Computed values

## tetragonal Y5Ni2Bi (space group I4/mcm, No. 140)
r²SCAN results
rigidity modulus: 22 GPa
Young's modulus: 60 GPa